DFT results

We ran DFT-PBEsol on Ruddlesden-Popper Sr2TiO4 (#139) (+1.5% uniaxial strain along [110]) (remark: doubtful) and found that its CBM effective mass is 0.60 mₑ.
When LiScPdGe (#215) (-1% biaxial strain in the (111) plane) is calculated with DFT-r2SCAN, the elastic strain energy is 1.534 meV/atom and the mean biaxial stress (tension positive) is -1.446 GPa.
We ran DFT-PBEsol on NaPbCoH6 (#216) and found that its E_form is -0.1 eV/atom.
We ran mTASK on 2H-CuAlO2 (#194) (+2.4% uniaxial strain along [11-20], other dimensions held) and found that its calculated VBM–CBM gap is 2.6 eV.